{"formula": "TiHf2TaSe8", "sg": "P2/m", "case": "substitutional antimony on the selenium site (site 2 of 4), 1-in-16 replacement", "xc": "r2SCAN+D3(BJ)", "cell length a [Å]": 6.314, "b [Å]": 3.638, "unit-cell edge length c [Å]": 12.44, "mean distance between the dopant and its 3 nearest neighbours [Å]": 2.809, "change in cell volume per atom [%]": 0.880}
{"formula": "Pd14ZnAs", "sg": "Amm2", "case": "substitutional copper on the palladium site (site 1 of 7), 1-in-28 replacement", "xc": "r²SCAN", "substitutional energy [eV]": -0.17}